Simulation summary

| formula | space group | theory | remark | energy of mixing from LaCo2As2 and LaCo2Sb2 in the I4/mmm structure [meV/atom] |
|---|---|---|---|---|
| orthorhombic LaCo₂SbAs | Fmm2 | DFT-LDA | doubtful: it includes the strain energy of another functional's geometry | 6.080 |